## a Ga vacancy near the interface of SiO2 on the polar faces of Al0.25Ga0.75N, 5.8 Å into the Al0.25Ga0.75N from interface 1, the metal face, (0001), of Al0.25Ga0.75N against SiO2, at a site bonded to 4 N
hybrid DFT (HSE06) results
remark: one site in one model; not converged with the cell's size; an unsure charge correction; this method missed its lab check
vertical level above valence band of Al0.25Ga0.75N (charge -2 to -3): 3.03 eV
relaxation energy after the vertical transition (charge -2 to -3): 0.74 eV
vertical level above valence band of Al0.25Ga0.75N (charge -3 to -2): 1.71 eV
relaxation energy after the vertical transition (charge -3 to -2): 0.58 eV
mass-weighted displacement ΔQ between the charge states (-2/-3): 2.6 amu^½ Å